Calculated properties

Crystal	Space group	Case	Method	Result
molybdenum monoboride (MoB)	C2/c	-	r2SCAN-L	D(E) averaged from about 0.4 eV below to about 0.4 eV above E_F 0.437 states/eV per atom
YbNi2P2(100) surface	I4/mmm	9.6-Å-thick slab	MACE-MPA-0 (machine-learned potential)	specific surface energy 1.37 J/m^2